First-principles data

According to r²SCAN, the (010) surface of Ni3AgSn2Sb (space group Cm) (10.3 Å film) has a work function of 4.59 eV.